First-principles data

Compound, Symmetry, Case, Functional, Remark, Result
NiSi2, Fm-3m, off-center N on Si's site, RPBE + defect scattering theory, not checked against measurements; the real crystal may never be dilute in its defects; a host atom left its site as it relaxed, residual resistivity in the dilute limit 24.0 μΩ cm per at.%
CaPbPd, Pnma, "r2SCAN structure, axes b < a < c", DFT-PBEsol, -, mean Fermi velocity 5.43 ×10⁵ m/s
HfO4Zr, Pc, "H_i, polar orthorhombic phase, Hf and Zr in alternate (001) planes, charge 0, spin 1/2, about C1 symmetry, nucleus: Zr with 7 O at 2.03 to 2.29 Å, 3.55 Å from the atom with the most spin", PBEsol on HSE06 geometries, "hardly checked against measurements for such a metal; this charge is never the stable one; much of the isotropic part may be the PAW potential's error; the isotropic part is numerically unsure by about 3 MHz; the orbital term is left out, and may be large; the isotropic part lacks core polarization", isotropic ⁹¹Zr hyperfine coupling a -9.78 MHz
electron-attachment-induced cleavage of vapor-phase ZrF4(CO) into neutral ZrF3(CO) and the atomic fluorine anion, -, -, PBE0-D3(BJ)//ωB97X-D3(BJ), not checked against measurements, thermochemical threshold energy at 0 K 2.90 eV
Se vacancy with added F near the interface of amorphous HfO2 on monolayer WSe2, -, 1.6 Å into the monolayer WSe2 from interface 1, HSE06+D3(BJ), one site in one model; includes a wider rearrangement of the stack; its depth differs with its charge; not checked against measurements, binding energy (positive if bound) relative to a free F atom (charge -1 before and after) 5.50 eV; binding energy (positive if bound) relative to a free F atom (charge -2 before and after) 5.92 eV; binding energy (positive if bound) relative to a free F atom (Fermi level at mid-gap of monolayer WSe2) 5.25 eV; binding energy (positive if bound) relative to a free F atom (Fermi level at the CBM of monolayer WSe2) 5.92 eV
gas-phase ion-pair formation e⁻ + ScHEt2 → ScHEt⁺ + C2H5⁻ + e⁻, -, -, PBE0-D3(BJ)//ωB97X-D3(BJ), not checked against measurements, thermochemical threshold energy at 0 K 9.02 eV
reaction MoH2(EtCp)2(g) + 7 HCHO(g) → Mo(s) + 7 C2H2(g) + 7 CO(g) + 10 H2(g), -, -, rev-vdW-DF2, "this method missed its lab check, putting depositions too far uphill", electronic reaction energy 20.46 eV; reaction free energy with each gas at 1 bar (200 °C) 7.20 eV; reaction free energy with each gas at 1 bar (300 °C) 4.92 eV; reaction free energy with each gas at 1 bar (400 °C) 2.62 eV
HfSi, Pnma, 0.2 at.% excess Hf, PBEsol + dilute-defect thermodynamics, the same calculation in r2SCAN missed its lab check on diffusion in compounds, "effective activation energy at 300 °C of diffusion by the Hf vacancy, formation plus migration (along b) 7.78 eV; effective activation energy at 300 °C of diffusion by the Si vacancy, formation plus migration (along b) 1.18 eV; effective activation energy at 300 °C of diffusion by the Hf antisite-vacancy pair, formation plus migration (along b) 1.90 eV; effective activation energy at 300 °C of diffusion by the divacancy, formation plus migration (along b) 5.76 eV; effective activation energy at 300 °C of diffusion by the Si interstitial, formation plus migration (along b) 8.27 eV"
polar o-ZrO2 co-doped on the cation sublattice with In (3.12%) and Ta (3.12%), -, "stress-free, one quasi-random Zr30InTaO64 cell, uniform polarization reversal with the polar and spacer layers swapping roles", DFT-r2SCAN, the same calculation in r2SCAN+rVV10 missed its lab check; another path to the same state is lower; real films switch at far lower fields, intrinsic coercive field from the path's steepest slope (forward) 11.5 MV/cm; intrinsic coercive field from the path's steepest slope (backward) 11.5 MV/cm
4H-SiC(0001) with bilayer-height steps and H termination away from the reaction site, -, "reaction C2H4(g) → C2H4* (addition to dangling bonds; one C atom bonds to the bare site) at a bare C atom at a step's edge, a neighbouring C bears H, 2.62 nm² cell", r2SCAN+rVV10, -, C-C distance at the transition state (a bond that the reaction forms) 2.25 Å; lower bound on the transition state's imaginary frequency 333 cm-1
amorphous indium-zinc oxide (2:1 In:Zn), -, "In atom (bonded to 4 O; to 5 O without the defect; 2.74 Å from the defect) at an O vacancy (charge +2; the missing O was bonded to 3 In and 1 Zn; nearest metals In at 2.1 Å, In at 2.2 Å, Zn at 2.3 Å, In at 2.7 Å and Zn at 3.2 Å)", HSE06 on r2SCAN geometries, "such values missed their lab check, which had only other elements; a learned potential made the glass; includes a lasting rearrangement of the glass", quadrupole coupling C_Q of ¹¹⁵In -372 MHz
BN, P63mc, I1 stacking fault on (0001), HSE06 on r2SCAN geometries, not checked against measurements, fault energy -126 mJ/m²
zinc-blende AlAs, F-43m, "C on Al's site, charge +1", DFT-r2SCAN, -, on-site force constant of C (in any direction) 10.9 eV/Å²
aqueous [Cu(C2H2O2S)(H2O)3], -, "square pyramidal, doublet, ligand bound by 1 carboxyl O and 1 thiol S; ligand, in any protonation state: thioglycolate", ωB97M-V/SMD//B3LYP-D4 with no outer waters, -, HOMO energy -8.170 eV; LUMO energy (may be a diffuse state) -0.596 eV; continuum solvation energy -183.2 kJ/mol; dipole moment 17.48 D
uncovered (0001) face of cobalt, -, surface Co atom (bonded to 12 Co; 1.9 Å below the surface's top heavy atom; one of 16 alike), PBEsol ΔSCF on r2SCAN+rVV10 geometries, about the mean of a spin-split line, core-level Co 2p3/2 binding-energy shift (relative to the substrate's own line) 0.08 eV
gas-phase dissociative ionization e⁻ + ZrF(NMe2)2 → ZrF(NMe2)⁺ + NMe2 + 2 e⁻, -, -, B2GP-PLYP-D3(BJ)//ωB97X-D3(BJ), not checked against measurements, thermochemical threshold energy at 0 K 10.18 eV
amorphous HfO2 film on amorphous Al2O3, -, model's 4 O atoms bonded to three Al and one Hf in the amorphous Al2O3 in a stack, PBEsol on HSE06 geometries, atoms' shifts narrowly missed their lab check; one small model of the interface; the band offset between the layers probably has the wrong sign, mean initial-state O 1s binding-energy shift (relative to the mean line inside the amorphous HfO2) -0.04 eV; lowest initial-state O 1s binding-energy shift (relative to the mean line inside the amorphous HfO2) -0.36 eV; highest initial-state O 1s binding-energy shift (relative to the mean line inside the amorphous HfO2) 0.32 eV
gas-phase reaction MoO2Br2 + Si(OSiH3)3 → MoO2Br + SiBr(OSiH3)3, -, "second reactant: a molecular model of an E′ centre, which is a threefold Si with an unpaired electron; surface modeled: silica", PBE0-D3(BJ)//ωB97X-D3(BJ), "not checked against measurements; part of the path wasn't followed, so the barrier may be higher", "transition-state enthalpy at 298 K (relative to the separated reactants, doublet path) -25.9 kJ/mol"
the Σ3 (441)/(225)[1-10] asymmetric tilt grain boundary in bcc W, -, -, DFT-r2SCAN, -, "radius of the largest interstitial hole, to the nearest nucleus 2.17 Å"
gas-phase dissociative ionization e⁻ + Ir(dmae)2 → Ir(dmae) + dmae⁺ (rearranged) + 2 e⁻, -, dmae: 2-dimethylaminoethoxo, r2SCAN-D4//ωB97X-D3(BJ), not checked against measurements, thermochemical threshold energy at 0 K 10.81 eV
initially clean Ru(0001) after adsorption of 1.3 O atoms per nm², -, "removal of one surface atom as Ru(g), 0.76 nm² cell", r2SCAN+rVV10, not checked against measurements; an upper bound, "removal energy (at the easiest site found, with any ligands taken from the surface) 8.47 eV"
InGaZnO4 (space group R3m) doped with 1.4×10²¹ cm⁻³ Si on 11.1% of the Ga sites, -, "crystal with Ga and Zn in separate layers, periodic array of neutral dopants, at the undoped r2SCAN lattice, no spin-orbit coupling", DFT-r2SCAN, the same calculation in HSE06 missed its lab check, calculated change in the band gap (undoped host with as many electrons in jellium) -0.002 eV; rise of the absorption edge (undoped host with as many electrons in jellium) 1.355 eV; optical effective mass (undoped host with as many electrons in jellium) 0.465 m_e; unscreened plasma energy (undoped host with as many electrons in jellium) 2.01 eV
gas-phase DEA channel SiH(CH=CH2) + e⁻ → C2H3⁻ + SiH, -, -, CCSD(T)//ωB97X-D3(BJ), not checked against measurements, thermochemical threshold energy at 0 K 2.93 eV
reaction Rh(C2H4)2(Cp)* → Rh(C2H4)(Cp)* + C2H4* on Rh(111) precovered with 5.7 NH per nm², -, 1.57 nm² cell, optB88-vdW//rev-vdW-DF2, the same calculation in rev-vdW-DF2 missed its lab check on clean surfaces' barriers, activation barrier from the adsorbed reactant 1.52 eV; energy of the transition state relative to the gas-phase reactant 0.48 eV